Calculated properties

Crystal; Space group; System; Theory; E_surf [J m⁻²]
NiPd₃Be₄(111); No. 123; spin-paired calculation; r²SCAN; 2.03
Lu₂I₂Cl(40-3); No. 12; -; r²SCAN+rVV10; 0.10